gaseous Ru(C6H6)⁺, doublet, cation of: (benzene)ruthenium
functional: B2GP-PLYP-D3(BJ)//ωB97X-D3(BJ)
electronic energy of the quartet relative to the doublet: 0.52 eV

gaseous ZrMeCl⁻, doublet, anion of: chloro(methyl)zirconium
functional: PBE0-D3(BJ)//ωB97X-D3(BJ)
electronic energy of the quartet relative to the doublet: 0.13 eV

gaseous IrOF4, name: tetrafluorooxoiridium
functional: r2SCAN-D4//ωB97X-D3(BJ)
electronic energy of the quartet relative to the doublet: 0.02 eV

gaseous Mo(CO)2(PH3)⁺, doublet, cation of: dicarbonyl(phosphine)molybdenum
functional: B2GP-PLYP-D3(BJ)//ωB97X-D3(BJ)
remark: a ground state's spin is unsure
electronic energy of the quartet relative to the doublet: 0.33 eV

gaseous NH⁺, doublet, cation of: imidogen
functional: ωB97M-V//ωB97X-D3(BJ)
remark: a ground state's spin is unsure
electronic energy of the quartet relative to the doublet: 0.20 eV

gaseous RhOCl⁺, doublet, cation of: chlorooxorhodium
functional: r2SCAN-D4//ωB97X-D3(BJ)
remark: a ground state's spin is unsure
electronic energy of the quartet relative to the doublet: -0.08 eV

gaseous Nb(OEt)3⁻, doublet, anion of: triethoxoniobium
functional: B2GP-PLYP-D3(BJ)//ωB97X-D3(BJ)
remark: spin-contaminated; the ion is at best metastable
electronic energy of the quartet relative to the doublet: 0.10 eV

gaseous IrF3⁺, doublet, cation of: iridium trifluoride
functional: r2SCAN-D4//ωB97X-D3(BJ)
remark: a ground state's spin is unsure
electronic energy of the quartet relative to the doublet: -0.18 eV

gaseous MoCpMe(CO)⁺, doublet, cation of: carbonyl(cyclopentadienyl)(methyl)molybdenum
functional: ωB97M-V//ωB97X-D3(BJ)
electronic energy of the quartet relative to the doublet: 0.43 eV

gaseous Ti(OtBu), name: (tert-butoxo)titanium
functional: r2SCAN-D4//ωB97X-D3(BJ)
remark: a ground state's spin is unsure
electronic energy of the quartet relative to the doublet: -0.25 eV

gaseous RhBr(CO)⁺, doublet, cation of: bromo(carbonyl)rhodium
functional: r2SCAN-D4//ωB97X-D3(BJ)
remark: an electronic state is unsure
electronic energy of the quartet relative to the doublet: 0.52 eV

gaseous RuCl3Br⁺, doublet, cation of: bromotrichlororuthenium
functional: r2SCAN-D4//ωB97X-D3(BJ)
electronic energy of the quartet relative to the doublet: 0.16 eV

gaseous MoOFCl⁻, doublet, anion of: chlorofluorooxomolybdenum
functional: r2SCAN-D4//ωB97X-D3(BJ)
electronic energy of the quartet relative to the doublet: 0.19 eV

gaseous PtO(OH), name: hydroxooxoplatinum
functional: B2GP-PLYP-D3(BJ)//ωB97X-D3(BJ)
remark: spin-contaminated
electronic energy of the quartet relative to the doublet: 0.54 eV

gaseous TiMeF⁻, doublet, anion of: fluoro(methyl)titanium
functional: PBE0-D3(BJ)//ωB97X-D3(BJ)
electronic energy of the quartet relative to the doublet: 0.13 eV

gaseous TiFCl⁻, doublet, anion of: chlorofluorotitanium
functional: B2GP-PLYP-D3(BJ)//ωB97X-D3(BJ)
remark: a ground state's spin is unsure; spin-contaminated
electronic energy of the quartet relative to the doublet: 0.21 eV

gaseous MoCp(CO)(NO)⁺, doublet, cation of: carbonyl(cyclopentadienyl)(nitrosyl)molybdenum
functional: B2GP-PLYP-D3(BJ)//ωB97X-D3(BJ)
remark: spin-contaminated
electronic energy of the quartet relative to the doublet: 0.54 eV

gaseous RuF3(NH2)⁺, doublet, cation of: amidotrifluororuthenium
functional: ωB97M-V//ωB97X-D3(BJ)
electronic energy of the quartet relative to the doublet: 0.48 eV

gaseous RuF4⁺, doublet, cation of: ruthenium tetrafluoride
functional: ωB97M-V//ωB97X-D3(BJ)
remark: a ground state's spin is unsure
electronic energy of the quartet relative to the doublet: 0.25 eV

gaseous W(CO)3(PH3)⁺, doublet, cation of: tricarbonyl(phosphine)tungsten
functional: B2GP-PLYP-D3(BJ)//ωB97X-D3(BJ)
electronic energy of the quartet relative to the doublet: 0.53 eV

gaseous FeCl2(CO)4⁺, doublet, cation of: tetracarbonyldichloroiron
functional: r2SCAN-D4//ωB97X-D3(BJ)
electronic energy of the quartet relative to the doublet: 0.67 eV
electronic energy of the sextet relative to the doublet: 1.08 eV

gaseous RuO2F2⁻, doublet, anion of: difluorodioxoruthenium
functional: ωB97M-V//ωB97X-D3(BJ)
electronic energy of the quartet relative to the doublet: 0.39 eV

gaseous IrOI⁻, doublet, anion of: iodooxoiridium
functional: ωB97M-V//ωB97X-D3(BJ)
remark: a ground state's spin is unsure
electronic energy of the quartet relative to the doublet: -0.02 eV

gaseous MoCp2Br2⁻, doublet, in loosely held pieces, anion of: dibromobis(cyclopentadienyl)molybdenum
functional: r2SCAN-D4//ωB97X-D3(BJ)
electronic energy of the quartet relative to the doublet: 0.33 eV

gaseous NiCl2(OH2)⁺, doublet, cation of: aquadichloronickel
functional: PBE0-D3(BJ)//ωB97X-D3(BJ)
electronic energy of the quartet relative to the doublet: 0.21 eV

gaseous Ru(OAc)2⁻, doublet, anion of: bis(acetato)ruthenium
functional: r2SCAN-D4//ωB97X-D3(BJ)
electronic energy of the quartet relative to the doublet: 0.15 eV

gaseous IrF5⁻, doublet, anion of: iridium pentafluoride
functional: B2GP-PLYP-D3(BJ)//ωB97X-D3(BJ)
electronic energy of the quartet relative to the doublet: 0.30 eV

gaseous RuCl2(CO)2⁺, doublet, cation of: dicarbonyldichlororuthenium
functional: B2GP-PLYP-D3(BJ)//ωB97X-D3(BJ)
remark: a ground state's spin is unsure
electronic energy of the quartet relative to the doublet: 0.17 eV

gaseous Mo(CO)(NO), name: carbonyl(nitrosyl)molybdenum
functional: r2SCAN-D4//ωB97X-D3(BJ)
remark: the quartet is spin-contaminated, so the true gap may differ much; a ground state's spin is unsure
electronic energy of the quartet relative to the doublet: 0.16 eV

gaseous Ru(dmae), name: (2-dimethylaminoethoxo)ruthenium
functional: r2SCAN-D4//ωB97X-D3(BJ)
remark: a ground state's spin is unsure
electronic energy of the quartet relative to the doublet: 0.15 eV

gaseous Ir(OH)2, name: dihydroxoiridium
functional: B2GP-PLYP-D3(BJ)//ωB97X-D3(BJ)
remark: a ground state's spin is unsure
electronic energy of the quartet relative to the doublet: 0.01 eV

gaseous IrOBr3⁻, doublet, anion of: tribromooxoiridium
functional: ωB97M-V//ωB97X-D3(BJ)
electronic energy of the quartet relative to the doublet: 0.15 eV